formula; symmetry; system; functional; result
rocksalt ScN; -; biaxial ε_∥ = -1.5%, (110) plane; DFT-r2SCAN; lowest optical phonon frequency at Γ (imaginary shown as negative) 302.6 cm⁻¹
Sc₂HfAg; P4/mmm, no. 123; -; DFT-PBEsol; "lowest optical phonon frequency at Γ (imaginary shown as negative) 89.58 cm⁻¹; ρ_ab (phonon-limited, 300 K) 27.87 uOhm cm; phonon resistivity ρ_ph parallel to c at T = 300 K 38.92 uOhm cm; electron-phonon coupling constant λ 0.435; electron mean free path at 300 K 4.342 nm"